First-principles data

O$_{2}$Ta (space group I4$_{1}$/a), mobile holes (h⁺) by r²SCAN with spin–orbit coupling (remark: The undoped crystal's own electrons and holes change the coefficient by 10 μV/K or more up to 10¹⁸ per cm³ at 300 K, up to 10²⁰ at 600 K and up to 10²⁰ at 900 K, and the second set's often at heavier doping and lower temperature too. Those values, of which some even have their sign reversed, hang on the gap, and on giving electrons and holes the same relaxation time. r2SCAN usually makes a gap too narrow. HSE06 gives these bands a gap of 1.07 eV) → Seebeck coefficient S at T = 600 K and doping concentration 1e+18 cm⁻³ -277 μV K⁻¹, Seebeck coefficient S at T = 600 K and doping concentration 1e+19 cm⁻³ -60 μV K⁻¹, Seebeck coefficient S at T = 600 K and doping concentration 1e+20 cm⁻³ 350 μV K⁻¹, Seebeck coefficient S at T = 600 K and doping concentration 1e+21 cm⁻³ 181 μV K⁻¹
PbGe4O9 (space group C2), holes by r²SCAN with spin–orbit coupling → Seebeck coefficient S at T = 600 K and doping concentration 1e+18 cm⁻³ 799 μV K⁻¹, Seebeck coefficient S at T = 600 K and doping concentration 1e+19 cm⁻³ 600 μV K⁻¹, Seebeck coefficient S at T = 600 K and doping concentration 1e+20 cm⁻³ 402 μV K⁻¹, Seebeck coefficient S at T = 600 K and doping concentration 1e+21 cm⁻³ 203 μV K⁻¹
zinc-blende BN, mobile holes (h⁺) by r²SCAN with spin–orbit coupling → Seebeck coefficient S at T = 600 K and doping concentration 1e+18 cm⁻³ 681 μV K⁻¹, Seebeck coefficient S at T = 600 K and doping concentration 1e+19 cm⁻³ 483 μV K⁻¹, Seebeck coefficient S at T = 600 K and doping concentration 1e+20 cm⁻³ 288 μV K⁻¹, Seebeck coefficient S at T = 600 K and doping concentration 1e+21 cm⁻³ 115 μV K⁻¹
Ba$_{2}$InS$_{5}$Y (space group Cmc2$_{1}$), mobile holes (h⁺) by r²SCAN with spin–orbit coupling → Seebeck coefficient S at T = 600 K and doping concentration 1e+18 cm⁻³ 670 μV K⁻¹, Seebeck coefficient S at T = 600 K and doping concentration 1e+19 cm⁻³ 472 μV K⁻¹, Seebeck coefficient S at T = 600 K and doping concentration 1e+20 cm⁻³ 282 μV K⁻¹, Seebeck coefficient S at T = 600 K and doping concentration 1e+21 cm⁻³ 128 μV K⁻¹
CoSiTa (space group Pnma), mobile holes (h⁺) by r²SCAN with spin–orbit coupling (remark: The undoped crystal's own electrons and holes change the coefficient by 10 μV/K or more up to 10²¹ per cm³ at 300 K, up to 10²¹ at 600 K and up to 10²¹ at 900 K, and the second set's often at heavier doping and lower temperature too. Those values, of which some even have their sign reversed, hang on the overlap, and on giving electrons and holes the same relaxation time. HSE06 gives these bands no gap) → Seebeck coefficient S at T = 600 K and doping concentration 1e+18 cm⁻³ -2 μV K⁻¹, Seebeck coefficient S at T = 600 K and doping concentration 1e+19 cm⁻³ -2 μV K⁻¹, Seebeck coefficient S at T = 600 K and doping concentration 1e+20 cm⁻³ -1 μV K⁻¹, Seebeck coefficient S at T = 600 K and doping concentration 1e+21 cm⁻³ 12 μV K⁻¹
AlAs$_{3}$Sr$_{3}$ (space group Cmce), mobile holes (h⁺) by r²SCAN with spin–orbit coupling (remark: The undoped crystal's own electrons and holes change the coefficient by 10 μV/K or more up to 10¹⁸ per cm³ at 900 K, and the second set's often at heavier doping and lower temperature too. Those values hang on the gap, and on giving electrons and holes the same relaxation time. r2SCAN usually makes a gap too narrow. HSE06 gives these bands a gap of 1.52 eV) → Seebeck coefficient S at T = 600 K and doping concentration 1e+18 cm⁻³ 648 μV K⁻¹, Seebeck coefficient S at T = 600 K and doping concentration 1e+19 cm⁻³ 450 μV K⁻¹, Seebeck coefficient S at T = 600 K and doping concentration 1e+20 cm⁻³ 261 μV K⁻¹, Seebeck coefficient S at T = 600 K and doping concentration 1e+21 cm⁻³ 106 μV K⁻¹
orthorhombic Li$_{4}$S$_{4}$Sn, mobile holes (h⁺) by HSE06 with spin–orbit coupling → Seebeck coefficient S at T = 600 K and doping concentration 1e+18 cm⁻³ 658 μV K⁻¹, Seebeck coefficient S at T = 600 K and doping concentration 1e+19 cm⁻³ 460 μV K⁻¹, Seebeck coefficient S at T = 600 K and doping concentration 1e+20 cm⁻³ 272 μV K⁻¹, Seebeck coefficient S at T = 600 K and doping concentration 1e+21 cm⁻³ 122 μV K⁻¹
Cu$_{2}$S$_{3}$Si (space group Imm2), mobile holes (h⁺) by HSE06 with spin–orbit coupling → Seebeck coefficient S at T = 600 K and doping concentration 1e+18 cm⁻³ 645 μV K⁻¹, Seebeck coefficient S at T = 600 K and doping concentration 1e+19 cm⁻³ 447 μV K⁻¹, Seebeck coefficient S at T = 600 K and doping concentration 1e+20 cm⁻³ 249 μV K⁻¹, Seebeck coefficient S at T = 600 K and doping concentration 1e+21 cm⁻³ 68 μV K⁻¹
CMgN$_{2}$ (space group P6$_{3}$/mmc), mobile holes (h⁺) by r²SCAN with spin–orbit coupling → Seebeck coefficient S at T = 600 K and doping concentration 1e+18 cm⁻³ 742 μV K⁻¹, Seebeck coefficient S at T = 600 K and doping concentration 1e+19 cm⁻³ 543 μV K⁻¹, Seebeck coefficient S at T = 600 K and doping concentration 1e+20 cm⁻³ 347 μV K⁻¹, Seebeck coefficient S at T = 600 K and doping concentration 1e+21 cm⁻³ 163 μV K⁻¹
ordered ZnGeAs$_{0.5}$P$_{1.5}$ (space group C2), electron carriers by HSE06 with spin–orbit coupling → Seebeck coefficient S at T = 600 K and doping concentration 1e+18 cm⁻³ -636 μV K⁻¹, Seebeck coefficient S at T = 600 K and doping concentration 1e+19 cm⁻³ -438 μV K⁻¹, Seebeck coefficient S at T = 600 K and doping concentration 1e+20 cm⁻³ -250 μV K⁻¹, Seebeck coefficient S at T = 600 K and doping concentration 1e+21 cm⁻³ -105 μV K⁻¹
chalcopyrite GaAs$_{0.5}$P$_{0.5}$ (space group I$\bar{4}$2d), electron carriers by r²SCAN with spin–orbit coupling → Seebeck coefficient S at T = 600 K and doping concentration 1e+18 cm⁻³ -609 μV K⁻¹, Seebeck coefficient S at T = 600 K and doping concentration 1e+19 cm⁻³ -413 μV K⁻¹, Seebeck coefficient S at T = 600 K and doping concentration 1e+20 cm⁻³ -230 μV K⁻¹, Seebeck coefficient S at T = 600 K and doping concentration 1e+21 cm⁻³ -91 μV K⁻¹
ordered BaAgSb$_{0.5}$P$_{0.5}$ (space group P$\bar{6}$m2), electron carriers by HSE06 with spin–orbit coupling → Seebeck coefficient S at T = 600 K and doping concentration 1e+18 cm⁻³ -202 μV K⁻¹, Seebeck coefficient S at T = 600 K and doping concentration 1e+19 cm⁻³ -418 μV K⁻¹, Seebeck coefficient S at T = 600 K and doping concentration 1e+20 cm⁻³ -243 μV K⁻¹, Seebeck coefficient S at T = 600 K and doping concentration 1e+21 cm⁻³ -111 μV K⁻¹
O$_{3}$W (space group Pbcm), electron carriers by r²SCAN with spin–orbit coupling → Seebeck coefficient S at T = 600 K and doping concentration 1e+18 cm⁻³ -578 μV K⁻¹, Seebeck coefficient S at T = 600 K and doping concentration 1e+19 cm⁻³ -382 μV K⁻¹, Seebeck coefficient S at T = 600 K and doping concentration 1e+20 cm⁻³ -201 μV K⁻¹, Seebeck coefficient S at T = 600 K and doping concentration 1e+21 cm⁻³ -65 μV K⁻¹
O$_{4}$Sr$_{2}$Ti (space group P2$_{1}$/c), electron carriers by r²SCAN with spin–orbit coupling → Seebeck coefficient S at T = 600 K and doping concentration 1e+18 cm⁻³ -722 μV K⁻¹, Seebeck coefficient S at T = 600 K and doping concentration 1e+19 cm⁻³ -524 μV K⁻¹, Seebeck coefficient S at T = 600 K and doping concentration 1e+20 cm⁻³ -332 μV K⁻¹, Seebeck coefficient S at T = 600 K and doping concentration 1e+21 cm⁻³ -164 μV K⁻¹
Ag$_{2}$BeS$_{4}$Si (space group I$\bar{4}$), electron carriers by r²SCAN with spin–orbit coupling → Seebeck coefficient S at T = 600 K and doping concentration 1e+18 cm⁻³ -432 μV K⁻¹, Seebeck coefficient S at T = 600 K and doping concentration 1e+19 cm⁻³ -244 μV K⁻¹, Seebeck coefficient S at T = 600 K and doping concentration 1e+20 cm⁻³ -116 μV K⁻¹
AgBO$_{2}$ (space group C2/c), mobile holes (h⁺) by HSE06 with spin–orbit coupling → Seebeck coefficient S at T = 600 K and doping concentration 1e+18 cm⁻³ 743 μV K⁻¹, Seebeck coefficient S at T = 600 K and doping concentration 1e+19 cm⁻³ 545 μV K⁻¹, Seebeck coefficient S at T = 600 K and doping concentration 1e+20 cm⁻³ 349 μV K⁻¹, Seebeck coefficient S at T = 600 K and doping concentration 1e+21 cm⁻³ 168 μV K⁻¹
Cs$_{2}$S$_{3}$Si (space group C2/m), electron carriers by r²SCAN with spin–orbit coupling → Seebeck coefficient S at T = 600 K and doping concentration 1e+18 cm⁻³ -645 μV K⁻¹, Seebeck coefficient S at T = 600 K and doping concentration 1e+19 cm⁻³ -447 μV K⁻¹, Seebeck coefficient S at T = 600 K and doping concentration 1e+20 cm⁻³ -251 μV K⁻¹, Seebeck coefficient S at T = 600 K and doping concentration 1e+21 cm⁻³ -71 μV K⁻¹
Zr2NiRuBi2 (space group I-42d), holes by HSE06 with spin–orbit coupling → Seebeck coefficient S at T = 600 K and doping concentration 1e+18 cm⁻³ 585 μV K⁻¹, Seebeck coefficient S at T = 600 K and doping concentration 1e+19 cm⁻³ 408 μV K⁻¹, Seebeck coefficient S at T = 600 K and doping concentration 1e+20 cm⁻³ 230 μV K⁻¹, Seebeck coefficient S at T = 600 K and doping concentration 1e+21 cm⁻³ 118 μV K⁻¹
ordered Sb$_{2}$Se$_{1.5}$S$_{1.5}$ (space group Pmc2$_{1}$), mobile holes (h⁺) by HSE06 with spin–orbit coupling → Seebeck coefficient S at T = 600 K and doping concentration 1e+18 cm⁻³ 681 μV K⁻¹, Seebeck coefficient S at T = 600 K and doping concentration 1e+19 cm⁻³ 483 μV K⁻¹, Seebeck coefficient S at T = 600 K and doping concentration 1e+20 cm⁻³ 286 μV K⁻¹, Seebeck coefficient S at T = 600 K and doping concentration 1e+21 cm⁻³ 101 μV K⁻¹
rock-salt ZnO (space group Fm-3m), holes by HSE06 with spin–orbit coupling → Seebeck coefficient S at T = 600 K and doping concentration 1e+18 cm⁻³ 865 μV K⁻¹, Seebeck coefficient S at T = 600 K and doping concentration 1e+19 cm⁻³ 667 μV K⁻¹, Seebeck coefficient S at T = 600 K and doping concentration 1e+20 cm⁻³ 469 μV K⁻¹, Seebeck coefficient S at T = 600 K and doping concentration 1e+21 cm⁻³ 272 μV K⁻¹
Al$_{4}$C$_{5}$Zr$_{2}$ (space group R$\bar{3}$m), electron carriers by HSE06 with spin–orbit coupling → Seebeck coefficient S at T = 600 K and doping concentration 1e+18 cm⁻³ -18 μV K⁻¹, Seebeck coefficient S at T = 600 K and doping concentration 1e+19 cm⁻³ -18 μV K⁻¹, Seebeck coefficient S at T = 600 K and doping concentration 1e+20 cm⁻³ -18 μV K⁻¹, Seebeck coefficient S at T = 600 K and doping concentration 1e+21 cm⁻³ -17 μV K⁻¹
O1-NiO$_{2}$ (space group P$\bar{3}$m1), electron carriers by HSE06 with spin–orbit coupling → Seebeck coefficient S at T = 600 K and doping concentration 1e+18 cm⁻³ -728 μV K⁻¹, Seebeck coefficient S at T = 600 K and doping concentration 1e+19 cm⁻³ -530 μV K⁻¹, Seebeck coefficient S at T = 600 K and doping concentration 1e+20 cm⁻³ -334 μV K⁻¹, Seebeck coefficient S at T = 600 K and doping concentration 1e+21 cm⁻³ -155 μV K⁻¹
Cu$_{3}$O$_{4}$P (space group P$\bar{3}$m1), mobile holes (h⁺) by r²SCAN with spin–orbit coupling (remark: The undoped crystal's own electrons and holes change the coefficient by 10 μV/K or more up to 10¹⁹ per cm³ at 600 K and up to 10²⁰ at 900 K, and the second set's often at heavier doping and lower temperature too. Those values, of which some even have their sign reversed, hang on the gap, and on giving electrons and holes the same relaxation time. r2SCAN usually makes a gap too narrow. HSE06 gives these bands a gap of 1.96 eV) → Seebeck coefficient S at T = 600 K and doping concentration 1e+18 cm⁻³ -56 μV K⁻¹, Seebeck coefficient S at T = 600 K and doping concentration 1e+19 cm⁻³ 620 μV K⁻¹, Seebeck coefficient S at T = 600 K and doping concentration 1e+20 cm⁻³ 452 μV K⁻¹, Seebeck coefficient S at T = 600 K and doping concentration 1e+21 cm⁻³ 254 μV K⁻¹
ordered In$_{0.25}$Ga$_{1.75}$O$_{3}$ (space group P$\bar{1}$), electron carriers by HSE06 with spin–orbit coupling → Seebeck coefficient S at T = 600 K and doping concentration 1e+18 cm⁻³ -413 μV K⁻¹, Seebeck coefficient S at T = 600 K and doping concentration 1e+19 cm⁻³ -222 μV K⁻¹, Seebeck coefficient S at T = 600 K and doping concentration 1e+20 cm⁻³ -75 μV K⁻¹
C$_{2}$CoLa (space group Cc), mobile holes (h⁺) by r²SCAN with spin–orbit coupling (remark: The undoped crystal's own electrons and holes change the coefficient by 10 μV/K or more up to 10²⁰ per cm³ at 300 K, up to 10²¹ at 600 K and up to 10²¹ at 900 K, and the second set's often at heavier doping and lower temperature too. Those values, of which some even have their sign reversed, hang on the gap, and on giving electrons and holes the same relaxation time. r2SCAN usually makes a gap too narrow. HSE06 gives these bands a gap of 0.31 eV) → Seebeck coefficient S at T = 600 K and doping concentration 1e+18 cm⁻³ -27 μV K⁻¹, Seebeck coefficient S at T = 600 K and doping concentration 1e+19 cm⁻³ -24 μV K⁻¹, Seebeck coefficient S at T = 600 K and doping concentration 1e+20 cm⁻³ 3 μV K⁻¹, Seebeck coefficient S at T = 600 K and doping concentration 1e+21 cm⁻³ 91 μV K⁻¹
Ba$_{3}$Nb$_{2}$O$_{18}$P$_{4}$ (space group P$\bar{1}$), mobile holes (h⁺) by HSE06 with spin–orbit coupling → Seebeck coefficient S at T = 600 K and doping concentration 1e+18 cm⁻³ 710 μV K⁻¹, Seebeck coefficient S at T = 600 K and doping concentration 1e+19 cm⁻³ 511 μV K⁻¹, Seebeck coefficient S at T = 600 K and doping concentration 1e+20 cm⁻³ 313 μV K⁻¹, Seebeck coefficient S at T = 600 K and doping concentration 1e+21 cm⁻³ 120 μV K⁻¹
Pb2(BO3)Br (space group P321), holes by HSE06 with spin–orbit coupling → Seebeck coefficient S at T = 600 K and doping concentration 1e+18 cm⁻³ 739 μV K⁻¹, Seebeck coefficient S at T = 600 K and doping concentration 1e+19 cm⁻³ 541 μV K⁻¹, Seebeck coefficient S at T = 600 K and doping concentration 1e+20 cm⁻³ 345 μV K⁻¹, Seebeck coefficient S at T = 600 K and doping concentration 1e+21 cm⁻³ 162 μV K⁻¹
O$_{4}$PY (space group P2$_{1}$/c), electron carriers by HSE06 with spin–orbit coupling → Seebeck coefficient S at T = 600 K and doping concentration 1e+18 cm⁻³ -711 μV K⁻¹, Seebeck coefficient S at T = 600 K and doping concentration 1e+19 cm⁻³ -513 μV K⁻¹, Seebeck coefficient S at T = 600 K and doping concentration 1e+20 cm⁻³ -319 μV K⁻¹, Seebeck coefficient S at T = 600 K and doping concentration 1e+21 cm⁻³ -152 μV K⁻¹
Ba$_{2}$O$_{21}$Ta$_{6}$Te$_{2}$ (space group C2/m), electron carriers by HSE06 with spin–orbit coupling → Seebeck coefficient S at T = 600 K and doping concentration 1e+18 cm⁻³ -689 μV K⁻¹, Seebeck coefficient S at T = 600 K and doping concentration 1e+19 cm⁻³ -492 μV K⁻¹, Seebeck coefficient S at T = 600 K and doping concentration 1e+20 cm⁻³ -303 μV K⁻¹, Seebeck coefficient S at T = 600 K and doping concentration 1e+21 cm⁻³ -138 μV K⁻¹
ordered AgCd$_{0.5}$Zn$_{1.5}$GaS$_{4}$ (space group P1), electron carriers by r²SCAN with spin–orbit coupling → Seebeck coefficient S at T = 600 K and doping concentration 1e+18 cm⁻³ -372 μV K⁻¹, Seebeck coefficient S at T = 600 K and doping concentration 1e+19 cm⁻³ -186 μV K⁻¹, Seebeck coefficient S at T = 600 K and doping concentration 1e+20 cm⁻³ -59 μV K⁻¹
F$_{12}$Sb$_{2}$Zn (space group P$\bar{1}$), electron carriers by HSE06 with spin–orbit coupling → Seebeck coefficient S at T = 600 K and doping concentration 1e+18 cm⁻³ -532 μV K⁻¹, Seebeck coefficient S at T = 600 K and doping concentration 1e+19 cm⁻³ -336 μV K⁻¹, Seebeck coefficient S at T = 600 K and doping concentration 1e+20 cm⁻³ -154 μV K⁻¹, Seebeck coefficient S at T = 600 K and doping concentration 1e+21 cm⁻³ -38 μV K⁻¹
ReTeS (space group F-43m), holes by r²SCAN with spin–orbit coupling (remark: The undoped crystal's own electrons and holes change the coefficient by 10 μV/K or more up to 10¹⁹ per cm³ at 300 K, up to 10¹⁹ at 600 K and up to 10²⁰ at 900 K, and the second set's often at heavier doping and lower temperature too. Those values hang on the gap, and on giving electrons and holes the same relaxation time. r2SCAN usually makes a gap too narrow. HSE06 gives these bands a gap of 0.43 eV) → Seebeck coefficient S at T = 600 K and doping concentration 1e+18 cm⁻³ 99 μV K⁻¹, Seebeck coefficient S at T = 600 K and doping concentration 1e+19 cm⁻³ 133 μV K⁻¹, Seebeck coefficient S at T = 600 K and doping concentration 1e+20 cm⁻³ 134 μV K⁻¹